Computed values

formula	space group	case	method	remark	result
Al5Ga2P6As	R3m	-	DFT-HSE06	-	theoretical minimum direct energy gap 2.755 eV
MgLa₂Co₂	Cmmm	-2.4% strain applied along the [001] axis	BEEF-vdW	-	magnetic moment 0.25 μB per atom
CaPbC₂O₆	R3̄	-	DFT (LDA)	-	photon energy at which the absorption coefficient reaches 10 μm⁻¹ 4.234 eV; 589 nm reflectivity 11.14 %; optical constant n at 589 nm 2.002; extinction coefficient at 589 nm 0.000; optical constant n at 193 nm 2.167; extinction coefficient at 193 nm 0.889
SeO₂	Pmc2₁	(010) plane strained biaxially by +2%, remaining dimensions unchanged	rev-vdW-DF2	doubtful: it relaxed to a cell whose proportions differ from the given one's by over 8%	hole effective mass (harmonic mean over directions) 2.581 m_e; median energy of optical transitions 6.206 eV; strain energy Es 1.906 meV atom⁻¹; average in-plane stress (tensile positive) 1.407 GPa
Y₃CuO	P4/mbm	-	LAK	-	theoretical VBM–CBM gap 0.00 eV
BaSrW₂O₈	I4̄	-	DFT-r2SCAN	-	formation enthalpy -2.87 eV per atom
CuAl₂O₄ spinel	-	-	TM	-	mean density of states in a window of roughly ±0.4 eV centred on EF 0.443 states/eV per atom; spin polarisation in the vicinity of the Fermi level -86.90 %; highest spin magnetic moment among all atomic sites 0.657 Bohr magnetons
MnTiF₆	Fm3̄m	(111) plane strained biaxially by -1.5%, remaining dimensions unchanged	DFT-PBEsol	doubtful: the differences between the cells may be largely numerical noise or rounding	local orbital moment on the most magnetic species -0.001 Bohr magnetons
Ti₂Pd₂GaSb	Ama2	at 2.5 GPa	DFT-HSE06	-	theoretical minimum direct energy gap 0.918 eV
Pd₇Al₃	C2/m	-	vdW-DF3-opt2	doubtful: it includes the strain energy of another functional's geometry	formation enthalpy -0.75 eV per atom
Co₆Mg₃Al₂Si	Immm	at 1.5 GPa	HSEsol	-	mean density of states in a window of roughly ±0.4 eV centred on EF 0.201 states/eV per atom
CaNi₃CuB	P6/mmm	-	SevenNet-0 (machine-learned potential)	-	C44 46.72 GPa; νH 0.335; polycrystalline longitudinal elastic wave velocity vl 5.425 km s⁻¹; vt (polycrystal) 2.705 km s⁻¹; Debye temperature ΘD from the average sound velocity 384.7 K
CrPt7	I4/mmm	+1.5% uniaxial strain along [001]	DFT-r2SCAN	-	mean density of states in a window of roughly ±0.2 eV centred on EF 1.332 states/eV per atom; spin polarisation in the vicinity of the Fermi level 34.75 %; highest spin magnetic moment among all atomic sites 3.144 Bohr magnetons; longitudinal stress in uniaxial tension (+) or compression (−) 2.820 GPa
C₁₀H₈N₂Se₂	P2₁/c	lattice fixed to that of C₁₀H₈N₂S₂	DD-r2SCANH	-	theoretical minimum direct energy gap 4.452 eV
In₂Ga₂PAsSb₂	Amm2	-	vdW-DF	-	volume per atom 31.0 Å^3/atom
Mn₂Mo₂Cr₃Ru	Pmmm	-	DFT-PBEsol	doubtful	volume per atom 12.7 Å^3/atom